Simulation summary

Ca2CdC3N6 [C2/m]
functional: optB88-vdW
remark: doubtful: it includes the strain energy of another functional's geometry
energy of mixing from CaCN2 and CdCN2 in the R-3m structure: 0.223 meV/atom